DFT results

complex of Mo_W and a nearby H adatom in unsupported monolayer 2H-WSe2 by rev-vdW-DF2 (remark: the same atoms are lower as another defect; a lower bound, as the guest's own compounds aren't counted; not checked against measurements) => formation energy of the neutral defect in the W-rich limit, with Mo and H chemical potentials taken from bcc Mo and gaseous H2 1.44 eV, formation energy of the neutral defect in the Se-rich limit, with Mo and H chemical potentials taken from bcc Mo and gaseous H2 -0.04 eV
complex of Mn_W and a nearby H adatom in unsupported monolayer 2H-WS2 by r2SCAN+rVV10 (remark: not checked against measurements) => formation energy when neutral (from α-Mn, H2 gas and bcc W) 2.26 eV
an adatom of Si on free-standing monolayer 2H-MoS2 by hybrid DFT (HSE06) (remark: not checked against measurements) => formation energy when neutral (from diamond-structure Si) 3.41 eV
Cu_Mo in free-standing monolayer 2H-MoSe2 by r2SCAN+rVV10 (remark: not checked against measurements) => energy to form the neutral defect, taking Cu(fcc) and Mo(bcc) as reference states 4.87 eV